crystal & space group & case & method & remark & result \\
\hline
tetragonal Co$_{2}$PtSc & P4/mmm & parallel (FM) spin order & r2SCAN & doubtful: it relaxed to a cell whose proportions differ from the given one's by over 8% & net spin moment 0.71 μB/atom \\
Ag3InAl2Se6 & I-4 & - & HSEsol & - & theoretical E$_{g}$ (direct) 1.681 eV \\
triclinic C$_{14}$H$_{4}$Se$_{12}$ & P$\bar{1}$ & at the lattice parameters of C$_{14}$H$_{4}$S$_{12}$ & r2SCAN+D3(BJ)-ATM & - & hole effective mass m$_{h}$* harmonically averaged over directions 1.114 mₑ \\
GdSb2O4Cl & P4/mmm & - & r2SCAN & - & hole effective mass m$_{h}$* harmonically averaged over directions 0.817 mₑ; G$_{VRH}$ 44.21 GPa; Hill Young's modulus E$_{H}$ 112.8 GPa; single-crystal elastic constant C11 191.7 GPa; single-crystal elastic constant C12 101.5 GPa; single-crystal elastic constant C13 34.96 GPa \\